DFT results

- half-Heusler TiPtGe, biaxially strained by -1.2% in the (110) plane: PBEsol cell volume per atom 17 Å³/atom